Simulation summary

Within r2SCAN+rVV10, one N2 molecule in organosilicate glass (SiCOH) with CH3/Si = 1 (Si22C22O33H66 model) (saddle point at a single cell's diffusion bottleneck, whose center is 1.95 Å from the closest atom of the guest-free glass, closest contact d(N–H) = 2.54 Å) (remark: the glass is a bond-switching model; the top is approximate, as no saddle converged) is found to have a Bader charge of the molecule of -0.01 e, a bond length in the molecule of 1.112 Å, a largest displacement of an atom of the glass of 1.25 Å and a strain energy of the glass of 0.17 eV. the gas-phase ion-pair formation e⁻ + GeMe3(NHMe) → GeMe2(NHMe)⁺ + CH3⁻ + e⁻ was studied in PBE0-D3(BJ)//ωB97X-D3(BJ) (remark: not checked against measurements), where its thermochemical threshold energy at 0 K equals 9.05 eV. Within a collision-limit estimate on ωB97M-V//PBE0-D3(BJ), the gas-phase reaction SeCl(NEtMe) → SeCl + NEtMe (remark: not checked against measurements) is found to have a log10 of an upper bound on the high-pressure rate constant in s⁻¹ (200 °C) of -6.0, a log10 of an upper bound on the high-pressure rate constant in s⁻¹ (300 °C) of -1.7 and a log10 of an upper bound on the high-pressure rate constant in s⁻¹ (400 °C) of 1.3. The reaction C2F3O2* + H2O → CF3COOH + OH* at a full inhibitor layer of CF3COOH (bound by CF3COOH + NH2* → C2O2F3* + NH3; 3.4 per nm²) on a-Si3N4 with an areal density of 4.3 per nm² for NH2 and 4.3 per nm² for NH (1.16 nm² periodic slab model) was studied in optB88-vdW//r2SCAN+rVV10 (remark: r2SCAN+rVV10 missed its lab check on layers' densities and losses; a higher saddle may lie on the way; its edge-sharing tetrahedra may be unusually reactive; one patch of a glass that a learned potential made; the slab has a lower form), where its activation barrier (from the adsorbed state) equals 0.76 eV and its transition-state energy (relative to the separated reactants) equals 0.12 eV. Within optB86b-vdW on r2SCAN geometries, vacancy-mediated molybdenum diffusion in W [Im-3m] (occupying the W lattice site, associated with a missing W atom) (remark: not checked against measurements) is found to have a migration barrier (in all three dimensions) of 1.71 eV, a top of the highest hop in which the guest moves (above the lowest guest-vacancy pair) of 1.53 eV and a solute-vacancy binding energy (positive if they attract) of 0.02 eV. Pca2₁ ZrO2 with 6.25% Ce on the cation sites (film orientation (001), biaxial strain +2%, alloy model: one Zr30Ce2O64 SQS, domain state: single, tensor axes: 1 = long axis, 3 = P direction from the fluorite reference) was studied in r2SCAN (remark: not checked against measurements), where its elastic constant C11 equals 201 GPa, its elastic constant C22 equals 348 GPa, its elastic constant C33 equals 340 GPa, its elastic constant C23 equals 108 GPa, its elastic constant C13 equals 58 GPa and its elastic constant C12 equals 57 GPa. The reaction BH3(g) + H* → BH2* + H2(g) (exchange with a surface group; the two bonds swap partners) at a surface Si atom on H-terminated Si(001)-(2×1) under +3.0% in-plane strain (2.51 nm² simulation cell) was studied in r2SCAN+rVV10 (remark: not checked against measurements), where its adsorption energy before reaction (negative if bound) equals -0.87 eV, its reaction energy (from the separated reactants to the separated products) equals -0.12 eV, its reaction energy (from the separated reactants to the adsorbed products, before desorption) equals -0.16 eV and its desorption energy of the gaseous product equals 0.04 eV. substitutional Ru on the Pt site in freestanding 1T-PtSe2 monolayer was studied in HSE06 (remark: the spin is unsure; such sites, shapes and spins missed their lab check), where its net spin moment (charge +1) equals 1 μB.